Computed values

At the DFT (LDA) level, the (010) facet of orthorhombic Ni2GeSi (Pmc21) (d_slab = 17.2 Å) shows a work function of 4.67 eV.
According to WC, the (0001) facet of Ni3Sn-type lanthanum trialuminide (P63/mmc) (d_slab = 9.2 Å) (remark: doubtful) has a work function of 3.27 eV.
According to DFT (LDA), the (110) surface of RhAl3 (P4/mmm) (8.1 Å film) has a work function of 4.72 eV.
According to DFT-r2SCAN, the (11-20) facet of hexagonal TaNbC2 (P-6m2) (d_slab = 4.5 Å) has a work function of 3.94 eV.
According to DFT-PBE, the (100) facet of orthorhombic WMoN2 (Imm2) (d_slab = 4.3 Å) has a work function of 4.24 eV.
At the DFT-PBE level, a (100) surface slab of LaGaAl (thickness ≈ 13 Å, indices referred to the ordered cell, Sn substituted for the outermost Al) shows a work function of 3.20 eV.
According to DFT-PBEsol, the (001) surface of FeSi-type RuSi (P213) (7.0 Å film) has a work function of 4.79 eV.
At the DFT-PBE level, the (100) surface of AgIn (C2/m) (12.2 Å film) shows a work function of 4.06 eV.
According to DFT-PBE, a 2D form of ZrSeTe has a work function of 4.88 eV.
At the HSE03 level, the (001) facet of cubic ReSTe (F-43m) (d_slab = 5.1 Å) shows a work function of 4.99 eV.
At the DFT-r2SCAN level, a (010) surface slab of PtNiSi2 (thickness ≈ 12 Å, indices referred to the ordered cell, Ir substituted for the outermost Pt) shows a work function of 4.79 eV.
At the DFT (LDA) level, a 2D form of monoclinic AlTaTe4 (P2/m) (1L) shows a work function of 5.17 eV.
At the DFT-r2SCAN level, the (001) facet of orthorhombic W2MoSi6 (C222) (d_slab = 13.2 Å) shows a work function of 4.20 eV.
At the DFT-PBEsol level, a (001) surface slab of Ba2IrO4 (thickness ≈ 13 Å, indices referred to the ordered cell, Pb substituted for the outermost Ba) shows a work function of 3.95 eV.
At the DFT-PBEsol level, the (11-20) facet of L11 NiCu (R-3m) (d_slab = 6.2 Å) shows a work function of 4.65 eV.
According to DFT-PBE, the (11-20) facet of trigonal CSi3 (P3m1) (d_slab = 5.1 Å) has a work function of 5.11 eV.